DFT results

ZnGaPS [R3m] was studied in r²SCAN, where its shear modulus G equals 47 GPa and its modulus of elasticity equals 118 GPa. Within HSE06, K2Ba3Ta2Re2O13 [Cmcm] is found to have a calculated smallest direct band-gap energy Eg,dir of 1.46 eV. rhombohedral BCPSi [R3m, rhombohedral] was studied in r²SCAN, where its magnetic moment per atom equals 0.0 μB per atom. tetragonal HfSc2Si [I-4, tetragonal] was studied in r²SCAN, where its ρ equals 5.94 g/cm³, its E_hull (compound itself excluded from the hull) equals 91 meV per atom, its cohesive energy (E_coh) equals 5.25 eV per atom and its Fermi-level density of states equals 0.84 per eV per atom. Within r²SCAN, monoclinic Cs2I6SnSr [P2_1/c, monoclinic] is found to have a calculated electronic band gap of 3.0 eV. Within HSE06, orthorhombic Ac5Ge8 [Fdd2, orthorhombic] is found to have a volume per atom of 28 A^3/atom. tetragonal O6Rh2Ru [P4_2/mnm, tetragonal] (double counting: following, bands: pbesol, kelvin: 600) was studied in PBEsol+DMFT at 600 K, paramagnetic, where its paramagnetic DMFT band gap equals 0.0 eV, its maximum persistent local magnetic moment along one axis in the paramagnetic state (DMFT) equals 1.90 μB and its largest instantaneous local magnetic moment along one axis from DMFT equals 2.38 μB. Within r2SCAN+U+rVV10, BiMnF6 [P42/m] is found to have an enthalpy of formation of -2.7 eV per atom. Within r2SCAN+rVV10, triclinic CuSe2 [P1, triclinic] is found to have a K0 of 54 GPa. monoclinic Mo2N3W [C2/m, monoclinic] was studied in r²SCAN, where its enthalpy of formation equals -0.5 eV per atom. Within HSE06, Ca2RuH6 [Fm-3m] is found to have a calculated electronic band gap of 3.9 eV. Within r2SCAN+rVV10, GaTiSbO6 [P21/c] is found to have a ρ of 5.95 g/cm³, an E_hull (compound itself excluded from the hull) of 10 meV per atom and a cohesive energy (E_coh) of 5.46 eV per atom. Within r2SCAN+rVV10, triclinic CoCuIn2Se5 [P1, triclinic] is found to have a magnetic moment per atom of 0.0 μB per atom. K3SmSb2 [Ibam] was studied in r2SCAN+rVV10, where its ρ equals 3.31 g/cm³ and its E_hull (compound itself excluded from the hull) equals 61 meV per atom. RbLiS [P4/nmm] was studied in r²SCAN, where its enthalpy of formation equals -1.4 eV per atom. Within r2SCAN+rVV10, trigonal Ge4Hg3 [P-3m1, trigonal] is found to have a volume per atom of 25 A^3/atom. Within r²SCAN, Sc3AlN4 [P-43m] is found to have a volume per atom of 13 A^3/atom. Within r2SCAN+rVV10, trigonal HfMoSe6Ta [P312, trigonal] (remark: the magnetic order is undecided) is found to have a magnetic moment per atom of 0.0 μB per atom. Within r2SCAN+D4, trigonal CdSb4Te4 [P-3m1, trigonal] is found to have a magnetic moment per atom of 0.0 μB per atom. Within r²SCAN, monoclinic BBe9NO9 [Cm, monoclinic] is found to have an enthalpy of formation of -2.8 eV per atom. Within r²SCAN, rhombohedral Ru3Sr5 [R-3m, rhombohedral] is found to have a magnetic moment per atom of 0.1 μB per atom. Within r²SCAN, cubic Al4FeNi3 [Im-3m, cubic] is found to have a max. atomic moment of 1.68 μB, a volume magnetization μ0M of 0.19 T, a magnitude of the spin polarization at the Fermi level of 50 % and an energetic preference for ferromagnetism over the lowest-lying alternative ordering of 29 meV per magnetic atom. R8 Ge was studied in r²SCAN, where its ρ equals 5.78 g/cm³, its E_hull (compound itself excluded from the hull) equals 177 meV per atom, its cohesive energy (E_coh) equals 3.70 eV per atom and its Fermi-level density of states equals 0.07 per eV per atom. When Ge (diamond, Fd-3m) is measured, the cohesive energy is 3.85 eV per atom (0 K). When Ge (phase not stated) is measured, the density is 5.358 g/cm³ (100 K). orthorhombic HoNiPb5 [Cmcm, orthorhombic] was studied in r²SCAN, where its volume per atom equals 26 A^3/atom.